Calculated properties

## cobalt aluminide (CoAl) (Pm-3m, #221), tensile axis ∥ [211], all other σij = 0
DFT-r2SCAN results
remark: run without spin, though a magnetic state lies lower at the highest stress
bond length d of the most stretched Co–Co pair at a tensile strain of 12.5%: 3.130 Å
bond length d of the most stretched Co–Co pair at a tensile strain of 15%: 3.204 Å
bond length d of the most stretched Co–Co pair at a tensile strain of 17.5%: 3.276 Å
bond length d of the most stretched Co–Co pair at a tensile strain of 20%: 3.353 Å
bond length d of the most stretched Co–Co pair at a tensile strain of 22.5%: 3.433 Å